Simulation summary

PtCuSb in Cmce, 121Sb Mössbauer spectrum | r2SCAN | chemical isomer shift of antimony with respect to InSb -0.42 mm/s | nuclear quadrupole coupling constant of antimony -3.57 mm/s | Sb-site V_zz 8.14 ×10²¹ V/m² | η of the EFG at Sb 0.72
Sr8SbP4 in C2/m, no. 12, 121Sb Mössbauer spectroscopy | r2SCAN+rVV10 | chemical isomer shift of antimony with respect to InSb 0.96 mm/s | nuclear quadrupole coupling constant of antimony 8.15 mm/s | Sb-site V_zz -18.6 ×10²¹ V/m² | η of the EFG at Sb 0.21
RhVSb in F-43m, no. 216, 121Sb Mössbauer spectroscopy | r2SCAN | chemical isomer shift of antimony with respect to InSb 2.17 mm/s | nuclear quadrupole coupling constant of antimony -0.13 mm/s | Sb-site V_zz 0.29 ×10²¹ V/m² | η of the EFG at Sb 0.00
RuLaSbO in P4/nmm, no. 129, 121Sb Mössbauer spectroscopy | r2SCAN | chemical isomer shift of antimony with respect to InSb 1.43 mm/s | nuclear quadrupole coupling constant of antimony 2.77 mm/s | Sb-site V_zz -6.31 ×10²¹ V/m² | η of the EFG at Sb 0.00